{"compound": "OH-terminated amorphous SiO2 (4.1 OH nm⁻²)", "system": "reaction O-H* + TiCl4 → O-TiCl3* + HCl at a full inhibitor layer of acetic acid (bound by AcOH + OH* → C2H3O2* + H2O; 3.4 per nm²), 10 Pa gas pressure, 1.45 nm² cell", "method": "transition-state theory on ωB97M-V//r2SCAN+rVV10", "remark": "not checked against measurements; one patch of a glass that a learned potential made; the slab has a lower form; with estimated vibrations", "Arrhenius activation energy of the reaction from the adsorbed state (250 °C) [eV]": 1.41, "log10 of the rate constant of the reaction from the adsorbed state in s⁻¹ (250 °C)": -0.5, "log10 of the reverse rate constant in s⁻¹ (250 °C)": 6.2, "log10 of the reaction probability per collision (250 °C)": -9.9}
{"compound": "pristine Ru(0001)", "system": "reaction Ru(dmbd)(CO)3 → C9H9O3Ru* + H* (by C-H scission; Ru(dmbd)(CO)3 = tricarbonyl(2,3-dimethylbutadiene)ruthenium) at a full inhibitor layer of acetic acid (bound by AcOH → C2H3O2* + ½ H2; 7.6 per nm²), less one molecule per cell,, 10 Pa gas pressure, 1.57 nm² cell", "method": "transition-state theory on rev-vdW-DF2//r2SCAN+rVV10", "remark": "not checked against measurements; with estimated vibrations", "Arrhenius activation energy of the reaction from the adsorbed state (250 °C) [eV]": 2.11, "log10 of the rate constant of the reaction from the adsorbed state in s⁻¹ (250 °C)": -8.6, "log10 of the reaction probability per collision (250 °C)": -24.5}
{"compound": "amorphous Si3N4, surface groups: 4.3 NH2/nm² + 4.3 NH/nm²", "system": "reaction N-H* + MoCl5 → N-MoCl4* + HCl at a full inhibitor layer of CF3C2H4SH (bound by CF3C2H4SH + NH2* → C3H4SF3* + NH3; 3.4 per nm²), less one molecule per cell,, 10 Pa gas pressure, 1.16 nm² cell", "method": "transition-state theory on optB88-vdW//r2SCAN+rVV10", "remark": "not checked against measurements; from a constrained structure, not a true saddle; its edge-sharing tetrahedra may be unusually reactive; one patch of a glass that a learned potential made; the reference layer relaxed to a lower form; the slab has a lower form; with estimated vibrations", "Arrhenius activation energy of the reaction from the adsorbed state (400 °C) [eV]": 0.95, "log10 of the rate constant of the reaction from the adsorbed state in s⁻¹ (400 °C)": 5.3, "log10 of the reaction probability per collision (400 °C)": -4.4}